Calculated properties

Q: What does r²SCAN give for the O-site N dopant in amorphous InGaZnO (In/Ga/Zn = 1/1/4) (O site originally coordinated by two Ga at 1.85 and 1.85 Å and one Zn at 1.92 Å) (remark: a learned potential made the glass; not checked against measurements, and a related check on crystals missed; one site in one model)?
A: The transition level above valence band (+1/-1) is 0.43 eV.

Q: What does DD-r2SCAN give for a Te_O center in monoclinic HfO₂ (O sublattice position coordinated by 3 Hf atoms, mean separation 2.08 Å, total spin magnetization 1 μB (charge state +1), 0 μB (charge state 0)) (remark: it has rearranged away from the named sites; one charge is never the lowest (negative U))?
A: The transition level above valence band (+1/0) is 3.09 eV and the transition level below conduction band (+1/0) is 3.49 eV.

Q: What does DD-PBE0 on r2SCAN geometries give for an interstitial Ni atom in OSG (SiCOH) with two methyl groups per three Si atoms (energetically preferred site of each cell, arithmetic mean over cells) (remark: not checked against measurements; the glass is a bond-switching model)?
A: The transition level above valence band (+2/+1) is 3.88 eV and the transition level above valence band (+1/-1) is 7.00 eV.

Task: estimate the HSE result for free-standing 2H-WSe₂ monolayer with an H interstitial inside the layer (remark: such values missed their lab check).
Answer: transition level above valence band (+1/0) 1.27 eV, transition level below conduction band (+1/0) 0.80 eV, transition level relative to the vacuum level (+1/0) -4.20 eV, transition level above valence band (0/-1) 2.18 eV, transition level below conduction band (0/-1) -0.10 eV and transition level relative to the vacuum level (0/-1) -3.30 eV

Q: What does DD-RSH-CAM give for a Fᵢ center in tungstenite (WS₂) (P6₃/mmc) (remark: a lower state may be missing; this method missed its lab check)?
A: The transition level above valence band (+1/-1) is 0.13 eV and the transition level below conduction band (+1/-1) is 1.49 eV.

Q: What does DD-r2SCAN give for Ag on C's site in C (Fd-3m) (in its lowest form at each charge) (remark: the spin is unsure)?
A: The transition level above valence band (0/-1) is 3.58 eV, the pressure coefficient of the transition level's height above the valence band (0/-1) is 3 meV/GPa and the pressure coefficient of the transition level's depth below the conduction band (0/-1) is 2 meV/GPa.

Q: What does HSE give for a Ge_Nb center in zeta-Nb₂O₅ (remark: a charge may not be stable; the host's gap is unsure; not checked against measurements)?
A: The transition level above valence band (+1/0) is 0.99 eV, the transition level below conduction band (+1/0) is 3.18 eV, the transition level above valence band (0/-1) is 1.16 eV and the transition level below conduction band (0/-1) is 3.01 eV.

Task: estimate the r2SCAN+rVV10 with HSE06 band edges result for a Pt_B center in h-BN (remark: spin-orbit coupling matters here, and is left out; less sure for a partly filled d or f shell; the host's gap may be too narrow).
Answer: transition level above valence band (+1/0) 1.87 eV, transition level below conduction band (+1/0) 3.64 eV, transition level above valence band (0/-1) 3.14 eV, transition level below conduction band (0/-1) 2.37 eV, transition level above valence band (-1/-2) 4.40 eV and transition level below conduction band (-1/-2) 1.11 eV

Task: estimate the r²SCAN result for the (V_O–V_Zr) defect complex in ordered Hf₀.₅Zr₀.₅O₂ (Pc) (chemically ordered alloy, most stable configuration at every charge state) (remark: one charge would lose its carrier to a band; not checked against measurements).
Answer: transition level above valence band (-3/-4) 4.55 eV, pressure coefficient of the transition level's height above the valence band (-3/-4) 13 meV/GPa and pressure coefficient of the transition level's depth below the conduction band (-3/-4) 0 meV/GPa

Q: What does dielectric-dependent range-separated hybrid r2SCAN give for hydrogen ad-atom on a free-standing GaTe sheet one layer thick (remark: the same atoms are lower as another defect; such values missed their lab check)?
A: The transition level above valence band (+1/0) is 1.67 eV, the transition level below conduction band (+1/0) is 1.17 eV, the transition level relative to the vacuum level (+1/0) is -4.42 eV, the transition level above valence band (0/-1) is 2.10 eV, the transition level below conduction band (0/-1) is 0.73 eV and the transition level relative to the vacuum level (0/-1) is -3.99 eV.

Q: What does G0W0 from r2SCAN + r2SCAN+rVV10 relaxation energies give for a Moᵢ center in ZnTe (remark: a lower state may be missing; spin-orbit coupling matters here, and is left out; less sure for a partly filled d or f shell; not converged with the cell's size; not checked against measurements)?
A: The transition level above valence band (+1/0) is 1.48 eV.

Q: What does HSE give for Zr on Ga's site in zinc-blende GaSb (F-43m) (remark: an unsure finite-size correction; spin-orbit coupling matters here, and is left out; less sure for a partly filled d or f shell; this method missed its lab check)?
A: The transition level above valence band (+1/0) is 0.35 eV, the transition level below conduction band (+1/0) is 0.53 eV, the transition level above valence band (0/-1) is 0.71 eV and the transition level below conduction band (0/-1) is 0.17 eV.

Q: What does rev-vdW-DF2 give for Al on S's site in free-standing monolayer 2H-MoS2 (remark: such values missed their lab check)?
A: The transition level above valence band (-1/-2) is 2.37 eV, the transition level below conduction band (-1/-2) is -0.64 eV and the transition level relative to the vacuum level (-1/-2) is -3.79 eV.

Q: What does r2SCAN with HSE06 band edges + a polaron self-interaction correction give for a Mg_Ta center in B-Ta₂O₅ (remark: the host's gap is unsure; the carriers probably lie mostly on the host's atoms)?
A: The transition level above valence band (-2/-3) is 1.46 eV and the transition level below conduction band (-2/-3) is 3.28 eV.

Q: What does DD-RSH-CAM give for a Te_Sb center in AlSb (remark: a charge may not be stable; spin-orbit coupling matters here, and is left out; this method missed its lab check)?
A: The transition level above valence band (+1/-1) is 1.68 eV and the transition level below conduction band (+1/-1) is 0.11 eV.

Q: What does G0W0 from r2SCAN + r2SCAN relaxation energies give for a Cu_Pb center in ordered PbZr₀.₅Ti₀.₅O₃ (R3m) (Wyckoff 3a site, 9-fold coordinated by O, mean neighbour distance 2.77 Å) (remark: a charge may not be stable; less sure for a partly filled d or f shell; the host's gap is unsure; not converged with the cell's size; not checked against measurements)?
A: The transition level above valence band (0/-1) is 2.53 eV.

Task: estimate the HSE result for a B_O center in bixbyite In₂O₃ (Ia3̄) (remark: may be too deep; a charge may not be stable; the host's gap may be too narrow; a less sure level).
Answer: transition level above valence band (+4/+3) 1.87 eV and transition level below conduction band (+4/+3) 0.74 eV

Q: What does r²SCAN give for Si on Zr's site next to a vacancy of O in monoclinic ZrO2 (P21/c) (in its lowest form at each charge) (remark: not checked against measurements)?
A: The transition level above valence band (0/-1) is 3.69 eV, the pressure coefficient of the transition level's height above the valence band (0/-1) is 7 meV/GPa and the pressure coefficient of the transition level's depth below the conduction band (0/-1) is -7 meV/GPa.

Q: What does HSE give for an Irᵢ center in GaN (spin magnetic moments of 0 and 1 μB in charge states +3 and +2, respectively, metastable in charge state +2) (remark: one charge is never the lowest (negative U))?
A: The transition level above valence band (+3/+2) is 1.69 eV and the transition level below conduction band (+3/+2) is 1.53 eV.

Task: estimate the r2SCAN with HSE06 band edges result for interstitial Ni in wurtzite BeO (P63mc) (remark: a lower state may be missing; less sure for a partly filled d or f shell; an unsure finite-size correction; the carriers may be the host's own; a charge may not be stable; the host's gap may be too narrow).
Answer: transition level above valence band (+3/+2) 0.60 eV and transition level below conduction band (+3/+2) 8.96 eV

Q: What does r²SCAN give for a Hᵢ center in sinoite (Si₂N₂O) (N↑ − N↓ equivalent to 1 μB at q = 0 and 0 μB at q = -1) (remark: one charge is never the lowest (negative U); this method missed its lab check)?
A: The transition level above valence band (0/-1) is 2.61 eV and the transition level below conduction band (0/-1) is 3.02 eV.

Task: estimate the r²SCAN result for the (Y_Al–V_Al) defect complex in AlN (N↑ − N↓ equivalent to 3 μB at q = 0 and 2 μB at q = -1) (remark: the spin is unsure; this method missed its lab check).
Answer: transition level above valence band (0/-1) 1.14 eV and transition level below conduction band (0/-1) 3.76 eV

Q: What does HISS give for a P_Ga center in GaAs (spin magnetic moments of 1 and 0 μB in charge states +1 and 0, respectively, metastable in charge state 0) (remark: the same atoms are lower as another defect; this method missed its lab check)?
A: The transition level above valence band (+1/0) is 1.23 eV and the transition level below conduction band (+1/0) is 0.49 eV.

Q: What does r2SCAN+rVV10 with HSE06 band edges + a hydrogenic model with r2SCAN's band mass give for a Mgᵢ center in ordered In₀.₇₅Al₀.₂₅As (P4̄3m) (alloy with an ordered atomic arrangement) (remark: a lower state may be missing; spin-orbit coupling matters here, and is left out)?
A: The transition level above valence band (+2/+1) is 1.01 eV, the transition level below conduction band (+2/+1) is 0.02 eV, the transition level above valence band (+1/0) is 1.03 eV and the transition level below conduction band (+1/0) is 0.00 eV.

Q: What does PBEsol on r2SCAN geometries give for Ca_i in a-C:H with 36 at.% H (energetically preferred site of each cell, arithmetic mean over cells) (remark: not checked against measurements; the glass is a bond-switching model; charge or spin leaves the guest in some cells; inside a band)?
A: The transition level above valence band (+2/+1) is -0.03 eV.

Q: What does r²SCAN give for an Alᵢ center in alpha-Al₂O₃ (R3̄c) (lowest formation energy configuration for each q) (remark: not checked against measurements)?
A: The transition level above valence band (+3/+1) is 5.81 eV, the pressure coefficient of the transition level's height above the valence band (+3/+1) is 26 meV/GPa and the pressure coefficient of the transition level's depth below the conduction band (+3/+1) is 24 meV/GPa.

Task: estimate the r2SCAN with HSE06 band edges result for a P_O center in α-TeO₂ (remark: the host's gap may be too narrow; the carriers probably lie mostly on the host's atoms; this method missed its lab check).
Answer: transition level above valence band (+4/+2) 2.20 eV and transition level below conduction band (+4/+2) 1.97 eV

Task: estimate the rev-vdW-DF2 result for Ge substituting for S in free-standing monolayer 1T-HfS₂ (remark: a shallow level, mostly set by the cell's size; depends on the cell's size; such values missed their lab check).
Answer: transition level above valence band (+2/+1) 0.65 eV, transition level below conduction band (+2/+1) 0.57 eV and transition level relative to the vacuum level (+2/+1) -5.87 eV

Task: estimate the HSE result for a Pt_Si center in alpha-Si₃N₄ (at the 6c position, 4 × N at ⟨d⟩ = 1.74 Å) (remark: spin-orbit coupling matters here, and is left out; less sure for a partly filled d or f shell; a charge may not be stable; the host's gap may be too narrow).
Answer: transition level above valence band (+2/+1) 0.27 eV, transition level below conduction band (+2/+1) 5.86 eV, transition level above valence band (-2/-3) 4.34 eV, transition level below conduction band (-2/-3) 1.79 eV, transition level above valence band (-3/-4) 4.56 eV and transition level below conduction band (-3/-4) 1.57 eV

Q: What does DD-PBE0 on r2SCAN geometries give for an extra Zn atom in amorphous Al3O3N (mean over cells' lowest sites) (remark: not checked against measurements; a learned potential made the glass)?
A: The transition level above valence band (+2/0) is 3.84 eV.

Q: What does DD-r2SCAN give for F on C's site in 3C-SiC (F-43m) (in its lowest form at each charge) (remark: not checked against measurements)?
A: The transition level above valence band (+2/+1) is 1.28 eV, the pressure coefficient of the transition level's height above the valence band (+2/+1) is -5 meV/GPa and the pressure coefficient of the transition level's depth below the conduction band (+2/+1) is 3 meV/GPa.

Q: What does r2SCAN+rVV10 + SOC give for Al adatom defect on a suspended 1T-ZrSe₂ monolayer (remark: a shallow level, mostly set by the cell's size; depends on the cell's size; such values missed their lab check)?
A: The transition level above valence band (+1/0) is 0.51 eV, the transition level below conduction band (+1/0) is 0.18 eV and the transition level relative to the vacuum level (+1/0) is -5.32 eV.